PBEsol gives Mg3ZnIn4As4Se4 [R3m] a mixing enthalpy with respect to R3m ZnInAsSe and R3m MgInAsSe of 2.160 meV atom⁻¹.